Computed values

harmonic transition-state theory on optB88-vdW//rev-vdW-DF2 predicts that HCO* → CO* + H* on Rh(111) (remark: the same calculation in rev-vdW-DF2 missed its lab check on barriers) has a log10 k_fwd (s⁻¹) at 200 °C of 9.8, a log10 k_fwd (s⁻¹) at 300 °C of 10.4, a log10 k_fwd (s⁻¹) at 400 °C of 10.9 and a log10 of the reverse rate constant in s⁻¹ at 300 °C, per site at unit coverages of 0.2.
harmonic transition-state theory on RPBE//rev-vdW-DF2 predicts that the reaction MoF5* + Zn* → MoF4* + ZnF* on Mo(110) (remark: only an estimate, as no saddle converged) has a log10 of the site-normalized forward rate constant in s⁻¹ at unit coverages, 200 °C of 5.1, a log10 of the site-normalized forward rate constant in s⁻¹ at unit coverages, 300 °C of 6.4, a log10 of the site-normalized forward rate constant in s⁻¹ at unit coverages, 400 °C of 7.3 and a log10 of the reverse rate constant in s⁻¹ at 300 °C, per site at unit coverages of 4.3.
harmonic transition-state theory on optB88-vdW//rev-vdW-DF2 predicts that RuO3* → RuO2* + O* on Ru(0001) (remark: the same calculation in rev-vdW-DF2 missed its lab check on barriers; the saddle has no imaginary mode on a rigid slab) has a log10 k_fwd (s⁻¹) at 200 °C of 9.2, a log10 k_fwd (s⁻¹) at 300 °C of 9.9, a log10 k_fwd (s⁻¹) at 400 °C of 10.3, a log10 of the reverse rate constant in s⁻¹ at 300 °C, per site at unit coverages of 3.5 and a log10 of the fraction of gas-phase collisions with the surface that lead to reaction at 300 °C of 0.0.